compound; symmetry; system; method; remark; result; measured
AlGa2N3; Imm2; silicon-on-gallium substitution, at the defect's most favorable μ limit; r²SCAN with HSE06 band edges; -; "ΔEf(q = +1) with the Fermi energy at the VBM -2.41 eV; ΔEf(q = 0) with the Fermi energy at the VBM 1.32 eV"; -
Ba2DySbO6; Fm-3m; Sb vacancy; r²SCAN with HSE06 band edges; 4f levels left out; "transition level ε(4-/5-) measured from the VBM 2.56 eV; transition level ε(4-/5-) measured down from the CBM 3.08 eV"; -
Ba3(BO3)2 (barium orthoborate); R-3c; (0001) surface plane, terminated by BO3 over 3 Ba; r²SCAN; -; "energy of filled surface states above the top of the valence band 0.29 eV; isotropic part of the surface stress tensor (positive for tension) 0.0 N/m"; -
BaMoO3; P4/mmm; -; r²SCAN+U; -; net magnetization 0.00 μB per atom; -
hexagonal BaTiO3; P63/mmc; (10-12) surface, ending in 2 O over half a plane of Ba4O4, Ti and O, from the bulk band edges; r²SCAN; -; CBM depth below vacuum 3.10 eV; BaTiO3 (phase not stated): electron affinity 3.82 eV (conduction band minimum relative to vacuum)
SnSr2S4; Ama2; strontium antisite on the tin site, at the defect's most favorable μ limit; r²SCAN+rVV10 with HSE06 band edges; -; defect formation energy E^f for a mid-gap Fermi level 3.04 eV; -
SrTiO3 (strontium titanate); -; interstitial copper diffusion, tetragonal, singly positive; r²SCAN; this method missed its lab check; migration energy for three-dimensional diffusion 1.15 eV; -
Ba3As14; P2_1/c; barium vacancy defect, Wyckoff site 4e at 0.18, 0.16, 0.37, growth conditions giving the lowest defect formation energy; r²SCAN+rVV10 with HSE06 band edges; further charges may be stable; "ΔEf(q = +2) with the Fermi energy at the VBM 1.24 eV; ΔEf(q = +1) with the Fermi energy at the VBM 1.89 eV; ΔEf(q = 0) with the Fermi energy at the VBM 1.79 eV; ΔEf(q = -2) with the Fermi energy at the VBM 3.24 eV"; -
(010) H6O2ZrF6 surface; C2/c; terminated by 2 H over 2 F; r²SCAN+rVV10; -; surface energy γ 0.35 J/m2; -
α-quartz GeO2; P3121; Si on Ge's site next to a vacancy of Ge; HSE06; "Si_Ge–v_Ge(0) has rearranged away from the named sites; the host may rearrange around Si_Ge–v_Ge(0); Si_Ge–v_Ge can rearrange into a lower defect"; total magnetic moment in charge state 0 0 Bohr magnetons; -
(001) NiSi3P4 surface; I-42m; terminated by 2 P over 2 Si, from the bulk band edges; HSE06; -; IP 5.38 eV; -
HfBa3F10; Cmcm; oxygen-on-fluorine substitution, at (x, y, z) = (0.16, 0.6, 0.25), Wyckoff 8g; r²SCAN with HSE06 band edges; -; "acceptor ionization energy (0/-) 4.05 eV; transition level ε(0/-) measured down from the CBM 4.90 eV"; -
NbBr4 (niobium tetrabromide); C2/m; (100) surface plane, terminated by Br over Br and 2 Br, from the bulk band edges; HSE06; -; CBM depth below vacuum 4.96 eV; -
AgInxAl1−xO2 (x = 0.733); R-3m; random alloy; r²SCAN; -; "mean separation between nearest-neighbor indium and oxygen atoms 2.17 Å; mean separation between nearest-neighbor aluminum and oxygen atoms 1.96 Å"; -
HfO2 (hafnium oxide); Pca2_1; complex of a strontium-on-hafnium substitution and a zirconium-on-hafnium substitution; r²SCAN; "the host may rearrange around Sr_Hf–Zr_Hf(+2); the host may rearrange around Sr_Hf–Zr_Hf(+1)"; transition level ε(2+/+) measured from the VBM -0.04 eV; -
TiPtSe4; P2/m; -; r²SCAN+rVV10; -; "dNN(Pt–Se) 2.52 Å; dNN(Ti–Se) 2.55 Å"; -